Simulation summary

We ran hybrid DFT (HSE06) on intermetallic Nb3Ru4In [R-3m, #166] (biaxial ε∥ = -1.5%, (0001) plane) and found that its computed band gap is 0.00 eV.